Q: What does r²SCAN give for BaMgRhAl2 intermetallic in P4/mmm?
A: The unscreened plasma energy of the conduction electrons is 2.64 eV, the lowest unscreened intraband plasma energy over electric-field directions is 2.40 eV, the lowest plasmon frequency is 11.88 eV, the total solar absorptance of an opaque surface is 57 %, the T_vis of a 10 nm film is 28 % and the energy width ΔE of the hyperbolic window is 0.00 eV.